## α-Al$_{2}$O$_{3}$, defect pair of oxygen-site carbon and oxygen-site carbon, net charge +2 e
r²SCAN results
net atomic charge from Bader analysis for one Al atom 1.9 Å from the center of the defect: 2.46 e
net atomic charge from Bader analysis for one Al atom 2.3 Å from the center of the defect: 2.49 e
net atomic charge from Bader analysis for one O atom 2.4 Å from the center of the defect: -1.66 e
average net Bader charge of 3 oxygen atoms at a distance of 2.5 Å from the defect centre: -1.66 e
net atomic charge from Bader analysis for one Al atom 2.5 Å from the center of the defect: 2.50 e
average net Bader charge of 2 aluminum atoms at a distance of 2.6 Å from the defect centre: 2.49 e